| formula | symmetry | system | method | remark | result |
|---|---|---|---|---|---|
| Sc$_5$RuAl$_4$ | P4/mmm | (110) face, 7.0 Å thick layer | optPBE-vdW | - | WF 4.1 eV |
| MgNi$_4$Zn | F$\bar{4}$3m | point defect In$_{Zn}$, 1/4 substitution | SG4 | - | ΔE$_{sub}$ -0.2 eV |
| CaMn7O12 | Im-3 | neutral Mn vacancy (6-fold site), 40-atom cell | PBEsol | not the ground state | electronic DOS in a window of about ±0.4 eV centered on the Fermi energy 0.217 states/eV per atom; spin polarisation in the vicinity of the Fermi level 43.63 %; net magnetic moment of the simulation cell (spin only) 46.99 μB; max. atomic spin moment m$_s$ 3.289 μB |
| LaYFe$_2$CGe$_2$ | Cm | point defect H$_{i}^{×}$, 28-site supercell | PBEsol | - | electronic DOS in a window of about ±0.4 eV centered on the Fermi energy 0.559 states/eV per atom |
| PtSnV$_2$Se$_8$ | C2/m | two-dimensional crystal, 1 layer thick | rVV10 | - | electronic DOS in a window of about ±0.2 eV centered on the Fermi energy 0.539 states/eV per atom; spin polarisation in the vicinity of the Fermi level 79.71 %; max. atomic spin moment m$_s$ 1.213 μB |
| Lu$_3$TeSe$_2$H$_3$ | R32 | - | HSE06 | - | calculated electronic band gap 2.1 eV |
| W$_2$SeTe$_3$ | Cm | - | rVV10 | - | E$_{form}$ -0.1 eV atom⁻¹ |
| TaS2 | R-3m | O substituting for S (site 1 of 2), 1 in 16 | SevenNet-l3i5 (machine-learned potential) | doubtful: it includes the strain energy of another functional's geometry | ΔE$_{sub}$ -1.6 eV |
| CeCo2Ge2 | I4/mmm | (100) surface, 8.0 Å film | PBEsol+SOC | - | electronic DOS in a window of about ±0.2 eV centered on the Fermi energy 1.636 states/eV per atom; max. atomic spin moment m$_s$ 0.392 μB; highest atom-resolved orbital moment m$_L$ in absolute value 0.312 μB |
| Rh$_4$NiZn | C2/m | (010) face, 11.8 Å thick layer | PET-OMat-S (machine-learned potential) | - | E$_{surf}$ 2.3 J m⁻² |
| Nb$_4$GeC$_2$Sb | P$\bar{6}$m2 | point defect Si$_{Ge}$, 1/4 substitution | r²SCAN | - | ΔE$_{sub}$ 0.0 eV |
| LaY$_2$In$_3$ | P4/mmm | point defect Hg$_{In}$ (14-fold site), 1/12 substitution | PBEsol | - | ΔE$_{sub}$ -0.1 eV |